Calculated properties

* orthorhombic MnPdCoPt5 [Pmm2]: PW91 density of states within about 0.2 eV of the Fermi level 1.176 states/eV per atom, spin polarisation near the Fermi level -17.99 %, largest spin moment on one atom 3.843 μB
* GaAl6N7 [R3m], +0.5% biaxial strain in the (0001) plane: PBEsol strain normal to the (0001) plane -0.190 %
* trigonal CsAu3S2 [P-3m1]: HSE06 computed smallest direct gap 2.711 eV
* SiO2 [Cc]: PBEsol lowest optical phonon at the zone centre (negative if imaginary) 40.73 cm⁻¹, mean electronic relative permittivity 2.205, long-wavelength refractive index (mean over directions) 1.485 [measured: refractive index 1.47 (tridymite, at 589 nm, average over directions); SiO2 (amorphous): electronic permittivity 2.098 (extrapolated from visible refractive index, refractive index dispersion)]
* SbMnSe3 [C2/m]: LDA computed band gap 0.00 eV
* TaAs2 [C2/m], -0.8% biaxial strain in the (010) plane: HSEsol computed band gap 0.00 eV
* orthorhombic AgAlSeS [I2_12_12_1], -3% isotropic strain within the (001) plane: PBEsol+D3 (remark: without LO-TO splitting) top optical phonon 451 cm⁻¹
* cubic CdSnAl4O8 [F-43m], constrained to the CdZnAl4O8 lattice: PBE mean distance to the nearest neighbour 1.950 Å, mean distance from the Sn site to its 4 nearest neighbours 2.127 Å
* rhombohedral AuBiAsBr [R3m], [1-100] axis strained by +1.6%, remaining dimensions unchanged: LDA computed band gap 0.00 eV
* orthorhombic Cd2HgTe3 [C222], +2% isotropic strain within the (001) plane: PBE volume 36.9 Å³ per atom
* tetragonal Mo2SiN [P4/mmm]: PBE density of states within about 0.2 eV of the Fermi level 0.963 states/eV per atom, mean Fermi velocity 3.260 10⁵ m/s
* trigonal YAlN2 [P3m1]: PET-OMat-S (machine-learned potential) (remark: without LO-TO splitting) top optical phonon 690 cm⁻¹